Computed values

HfAg9 [C2/m, no. 12] / r²SCAN / mean atomic volume: 17.6 Å³ per atom
MnCoRuSb [F-43m, no. 216] / r²SCAN / calculated band gap with SOC: 0.00 eV